Calculated properties

- reaction TiCpCl3* → TiCl3* + (Cp)* on Al-terminated γ-TiAl(110) precovered with 7.3 CH3 per nm², slab area 1.37 × 10⁻¹⁴ cm² per cell: rev-vdW-DF2 (remark: the saddle has no imaginary mode on a rigid slab; the surface itself rearranges; the program warned about an electronic state; counts from the reactant's rearranged layer; a lower path may have been missed; DFT didn't follow the whole path) breaking Ti-C bond distance at the TS 3.59 Å, net Bader charge of the adsorbate at the transition state -0.94 e, zero-point energy correction to the forward activation energy -0.13 eV
- reaction Ti(N(CH3)2)3(Cp)* → Ti(N(CH3)2)3* + (Cp)* on Si-terminated C54-TiSi2(111) precovered with 17.6 Ti per nm², slab area 1.82 × 10⁻¹⁴ cm² per cell: rev-vdW-DF2 (remark: the program warned about an electronic state) breaking Ti-C bond distance at the TS 2.68 Å, imaginary frequency of the transition state (magnitude, rigid slab) 45 cm-1, net Bader charge of the adsorbate at the transition state -2.29 e, zero-point energy correction to the forward activation energy 0.00 eV